First-principles data

r2SCAN predicts that a Ga atom (bonded to 4 O; 3.84 Å from the defect) at interstitial H (charge +1; as a hydroxyl; nearest metals Ga at 2.5 Å, Ga at 2.6 Å, In at 2.7 Å, Ga at 3.2 Å and Ga at 3.4 Å) in a-InGaO (In:Ga = 1:5) (remark: not checked against measurements; a learned potential made the glass; includes a lasting rearrangement of the glass; without the cell's charged background, about 0.2 eV higher per unit of positive charge; with the core hole its sign may differ) has a ΔEB(Ga 1s, initial state) with respect to the pristine-film Ga average of -0.48 eV and an initial-state Ga 1s core-level shift (CLS) from the same atom's binding energy in the pristine structure of -0.21 eV.
r2SCAN gives a Ga atom (bonded to 4 O; 3.82 Å from the defect) at interstitial H (charge -1; as H on metal; nearest metals Ga at 1.6 Å, Ga at 2.7 Å, Ga at 3.2 Å, Ga at 3.2 Å and Zn at 3.4 Å) in amorphous Ga-Zn oxide (Ga:Zn = 5:1) (remark: not checked against measurements; a learned potential made the glass; usually not the lowest form at this charge; includes a lasting rearrangement of the glass; without the cell's charged background, about 0.2 eV higher per unit of positive charge; with the core hole its sign may differ) a ΔEB(Ga 1s, initial state) with respect to the pristine-film Ga average of -0.05 eV and an initial-state Ga 1s core-level shift (CLS) from the same atom's binding energy in the pristine structure of -0.10 eV.